DFT results

one fluorine atom on free-standing monolayer hexagonal BN with a four-atom pore made by removing one B and its three neighbours by r2SCAN+rVV10 (remark: barely checked against measurements) => binding energy E_b at the lowest-energy site (with respect to the isolated atom, positive for binding) 4.25 eV, adsorption energy vs ½ F2 at the lowest-energy site -3.40 eV, energy relative to an adatom on the pristine sheet, at its deepest site -2.62 eV
Ru (ruthenium) (P63/mmc), Cu_Ru-O_i pair, 96-site supercell, pair distance 1.86 Å, no shared host neighbors, O coordinated to 3 Ru by r2SCAN (remark: not checked against measurements; the interaction reaches far, so further shells and periodic images may matter) => binding energy of the complex (positive if association is favoured) 0.218 eV
Al (aluminum) (Fm-3m), pair of substitutional Cu and Ti atoms on the Al sublattice, 108-site cell, d_pair = 2.91 Å, site-to-site distance 2.82 Å, 4 host neighbors in common by RPBE on rescaled r2SCAN geometries (remark: the same calculation in r2SCAN missed its lab check on indium's pairs in Cu and Ag; may not be converged with the k-mesh) => binding energy of the complex (positive if association is favoured) -0.058 eV
Cu (copper) (Fm-3m), Ir_Cu-C_i pair, supercell size: 108 sites by PBEsol on rescaled r2SCAN geometries (remark: not checked against measurements) => binding energy E_b in the most energetically favorable arrangement identified (positive values indicate attraction) 0.496 eV
Mo (molybdenum) (Im-3m), Ru_Mo-C_i pair, 108-site supercell, pair separation 3.56 Å, 2 common host neighbors, C coordinated by 6 Mo by r2SCAN (remark: not checked against measurements) => binding energy of the complex (positive if association is favoured) 0.055 eV
Rh (rhodium) (Fm-3m), H_i-O_i defect pair, 108-site supercell, pair separation 3.26 Å, 1 common host neighbor, H coordinated by 6 Rh and O by 4 Rh by PBEsol on rescaled r2SCAN geometries (remark: not checked against measurements) => binding energy of the complex (positive if association is favoured) -0.041 eV
single silicon atom on a pristine suspended single-layer 1H-WSe2 membrane by rev-vdW-DF2 on r2SCAN+rVV10 geometries (remark: barely checked against measurements; a lower state that displaces an atom of the sheet isn't counted) => binding energy E_b at the lowest-energy site (with respect to the isolated atom, positive for binding) 1.25 eV
one Nb adatom on free-standing monolayer 1H-MoS2 with one Mo replaced by Re by RPBE on r2SCAN+rVV10 geometries (remark: the same calculation in r2SCAN+rVV10 missed its lab check; a lower state that displaces an atom of the sheet isn't counted) => E_b at the lowest-energy site, relative to the free atom (positive = bound) 4.15 eV, energy at the most stable site relative to an adatom on the pristine sheet -1.99 eV
NiSi (nickel monosilicide) (Pnma), defect complex of Al_Si with off-centre C_Ni, MnP-type structure, 96-site supercell, pair separation 2.17 Å, lattice-site separation 2.36 Å, 2 shared host neighbors, C coordinated by 3 Si and 1 Ni by r2SCAN (remark: not checked against measurements; may include binding to the vacancy beside C; the interaction reaches far, so further shells and periodic images may matter) => binding energy of the complex (positive if association is favoured) 0.290 eV
one Br atom on free-standing graphene with a four-atom hole (one C and its three neighbours) by rev-vdW-DF2 on r2SCAN+rVV10 geometries (remark: barely checked against measurements) => binding energy E_b at the lowest-energy site (with respect to the isolated atom, positive for binding) 1.38 eV, adsorption energy vs ½ Br2 at the lowest-energy site -0.15 eV, energy relative to an adatom on the pristine sheet, at its deepest site -0.52 eV
single Ca atom on freestanding 1H-MoTe2 monolayer with one Te vacancy in the top Te layer by r2SCAN+rVV10 (remark: this method missed its lab check) => E_b at the lowest-energy site, relative to the free atom (positive = bound) 4.05 eV, saddle-point energy for permeation relative to the free atom -0.07 eV, energy relative to bulk Ca at its deepest site -1.81 eV, formation energy of the pass-through transition state, referenced to bulk Ca 2.17 eV, energy at the most stable site relative to an adatom on the pristine sheet -2.65 eV, saddle-point energy for permeation through the sheet, relative to an adatom on the pristine sheet 1.33 eV
one Cl atom on free-standing graphene with a single C vacancy whose 3 rim atoms are replaced by N by RPBE-D3(0) on r2SCAN+rVV10 geometries (remark: barely checked against measurements) => binding energy E_b at the lowest-energy site (with respect to the isolated atom, positive for binding) 1.32 eV, adsorption energy vs ½ Cl2 at the lowest-energy site -0.02 eV, energy relative to an adatom on the pristine sheet, at its deepest site -0.33 eV
single Ga atom on free-standing monolayer 1H-MoSe2 with a single Mo vacancy by rev-vdW-DF2 on r2SCAN+rVV10 geometries (remark: the same calculation in r2SCAN+rVV10 missed its lab check) => E_b at the lowest-energy site, relative to the free atom (positive = bound) 4.49 eV, energy at the most stable site relative to an adatom on the pristine sheet -3.37 eV
one Hf atom on free-standing monolayer 1H-WSe2 with a vacancy of one W and all its six Se neighbours by r2SCAN+rVV10 (remark: this method missed its lab check; includes a lasting relaxation of the sheet; the empty opening is metastable) => E_b at the lowest-energy site, relative to the free atom (positive = bound) 8.95 eV, energy relative to bulk Hf at its deepest site -2.27 eV, energy at the most stable site relative to an adatom on the pristine sheet -7.18 eV
one H atom on free-standing graphene with a six-atom hole (one ring) whose 6 rim atoms each carry one H by HSE06-D3(BJ) on r2SCAN+rVV10 geometries (remark: barely checked against measurements) => binding energy E_b at the lowest-energy site (with respect to the isolated atom, positive for binding) 1.96 eV, adsorption energy vs ½ H2 at the lowest-energy site 0.30 eV, energy relative to an adatom on the pristine sheet, at its deepest site -1.19 eV
Nb (niobium) (Im-3m), H_i-N_i defect pair, 108-site supercell, pair separation 3.31 Å, 1 common host neighbor, H coordinated by 4 Nb and N by 6 Nb by r2SCAN (remark: not checked against measurements; the interaction reaches far, so further shells and periodic images may matter) => binding energy of the complex (positive if association is favoured) -0.124 eV